DFT results

Q: What does optPBE-vdW give for the (110) surface of V5Mo4 [I4/mmm] (19.3 Å film)?
A: The density of states within about 0.2 eV of the Fermi level is 0.943 states/eV per atom.

Q: What does DFT-LDA give for a thin (001)-oriented layer of Mn4Al3 (slab thickness ca. 10 Å, Miller indices {100} in the underlying cubic lattice, Ga substitution at the outermost Al positions)?
A: The density of states within about 0.2 eV of the Fermi level is 1.198 states/eV per atom and the largest spin moment on one atom is 0.000 μB.

Q: What does DFT-LDA give for the (101) surface plane of γ-zirconium monohydride [#131] (thickness t = 10.8 Å)?
A: The density of states within about 0.2 eV of the Fermi level is 0.727 states/eV per atom.

Task: estimate the HSE03 result for the (11-20) surface plane of Ti3WAl2C2 [#156] (thickness t = 4.5 Å).
Answer: density of states within about 0.2 eV of the Fermi level 0.559 states/eV per atom

Q: What does r²SCAN give for the (100) surface plane of TiPd2Au4 [#12] (thickness t = 13.5 Å)?
A: The density of states within about 0.2 eV of the Fermi level is 0.513 states/eV per atom.

Task: estimate the r²SCAN result for CaMgLa2 [P4/mmm].
Answer: density of states within about 0.2 eV of the Fermi level 0.925 states/eV per atom and mean Fermi velocity 2.661 10⁵ m/s

Task: estimate the GGA-PBEsol result for Ca2CuGe2 [#12].
Answer: density of states within about 0.2 eV of the Fermi level 0.334 states/eV per atom, shear modulus (Hill average) 44.41 GPa, Young's modulus (Hill average) 107.7 GPa, Poisson's ratio (Hill average) 0.212, longitudinal speed of sound in a polycrystal 5.114 km/s and transverse speed of sound in a polycrystal 3.092 km/s

Task: estimate the DFT-LDA result for Y2ZrN3 [#164].
Answer: density of states within about 0.2 eV of the Fermi level 0.194 states/eV per atom

Task: estimate the optB86b-vdW result for VPtGa [#107].
Answer: density of states within about 0.2 eV of the Fermi level 0.834 states/eV per atom and mean Fermi velocity 2.319 10⁵ m/s

Task: estimate the HSE result for the (110) surface plane of Rh3Cu7 [#12] (thickness t = 3.5 Å).
Answer: density of states within about 0.2 eV of the Fermi level 0.528 states/eV per atom

Task: estimate the HSE result for the (101) surface plane of epsilon-dititanium nitride [#136] (thickness t = 10.2 Å).
Answer: density of states within about 0.2 eV of the Fermi level 0.583 states/eV per atom

Q: What does GGA-PBEsol give for the (001) surface plane of Ti2Sn [#63] (thickness t = 4.4 Å)?
A: The density of states within about 0.2 eV of the Fermi level is 1.512 states/eV per atom.

Q: What does HSE give for a thin (110)-oriented layer of AuZn2Ga (roughly 7 angstroms thick)?
A: The density of states within about 0.2 eV of the Fermi level is 0.228 states/eV per atom.

Q: What does r2SCAN+rVV10 give for the (11-20) surface plane of Sr2PdCuAs2 [#187] (thickness t = 6.3 Å)?
A: The density of states within about 0.2 eV of the Fermi level is 0.717 states/eV per atom.

Q: What does r²SCAN give for BaAu2ZnIn [#119]?
A: The density of states within about 0.2 eV of the Fermi level is 0.510 states/eV per atom.

Q: What does optB88-vdW give for RhAl2 [#189]?
A: The density of states within about 0.2 eV of the Fermi level is 0.277 states/eV per atom.

Q: What does HSE give for the (110) surface plane of Y5Bi4Se [#87] (thickness t = 6.9 Å)?
A: The density of states within about 0.2 eV of the Fermi level is 0.375 states/eV per atom.

Q: What does GGA-PBEsol give for the (100) surface plane of CsK2OsO4 [#119] (thickness t = 9.6 Å)?
A: The density of states within about 0.2 eV of the Fermi level is 0.619 states/eV per atom, the spin polarisation near the Fermi level is 97.67 % and the largest spin moment on one atom is 0.589 μB.

Q: What does DFT-LDA give for Pt2Ni5 [#139]?
A: The density of states within about 0.2 eV of the Fermi level is 1.736 states/eV per atom, the spin polarisation near the Fermi level is -63.05 % and the largest spin moment on one atom is 0.653 μB.

Q: What does HSE give for the (101) surface of Ti3Sb [I4/mcm] (9.3 Å film)?
A: The density of states within about 0.2 eV of the Fermi level is 0.558 states/eV per atom.

Task: estimate the r2SCAN+D3(BJ)-ATM result for the (001) surface of Y5SnS4 [I4/m] (11.2 Å film).
Answer: density of states within about 0.2 eV of the Fermi level 0.305 states/eV per atom

Q: What does r2SCAN+rVV10 give for the (100) surface plane of Co2PtNi3Al6 [#10] (thickness t = 18.3 Å)?
A: The density of states within about 0.2 eV of the Fermi level is 0.378 states/eV per atom, the spin polarisation near the Fermi level is 0.48 % and the largest spin moment on one atom is 1.278 μB.

Task: estimate the HSE result for Pt4AgCu5 [#123].
Answer: density of states within about 0.2 eV of the Fermi level 0.354 states/eV per atom

Task: estimate the DFT-LDA result for Hf3Mn2Ir [#123].
Answer: density of states within about 0.2 eV of the Fermi level 0.855 states/eV per atom and largest spin moment on one atom 0.001 μB

Task: estimate the GGA-PBEsol result for the (110) surface plane of Sc2CoIn [#123] (thickness t = 4.5 Å).
Answer: density of states within about 0.2 eV of the Fermi level 0.889 states/eV per atom and largest spin moment on one atom 0.000 μB

Task: estimate the r²SCAN result for the (110) surface plane of Ru2PtCuAl2 [#123] (thickness t = 4.3 Å) (remark: doubtful).
Answer: density of states within about 0.2 eV of the Fermi level 0.743 states/eV per atom

Task: estimate the HSE result for the (100) surface plane of MoPtNi2 [#119] (thickness t = 7.3 Å) (remark: doubtful: the average over energy may be far from the value at the Fermi level itself, and can even change the other way).
Answer: density of states within about 0.2 eV of the Fermi level 0.551 states/eV per atom

Task: estimate the EV93 result for MgPt2Si2 [C2/m].
Answer: density of states within about 0.2 eV of the Fermi level 0.275 states/eV per atom

Task: estimate the GGA-PBEsol result for the (101) surface plane of ZrTa2Al4 [#139] (thickness t = 12.6 Å).
Answer: density of states within about 0.2 eV of the Fermi level 0.586 states/eV per atom

Q: What does GGA-PBEsol give for the (100) surface plane of Sr2NiO3Cl [#129] (thickness t = 9.5 Å)?
A: The density of states within about 0.2 eV of the Fermi level is 0.267 states/eV per atom, the spin polarisation near the Fermi level is 21.54 % and the largest spin moment on one atom is 0.769 μB.

Task: estimate the rMS-RPBEl result for the (110) surface plane of MgYPdAu [#216] (thickness t = 4.8 Å).
Answer: density of states within about 0.2 eV of the Fermi level 0.557 states/eV per atom

Q: What does WC give for the (11-20) surface plane of LaRh2CoGa4 [#166] (thickness t = 10.4 Å)?
A: The density of states within about 0.2 eV of the Fermi level is 0.601 states/eV per atom.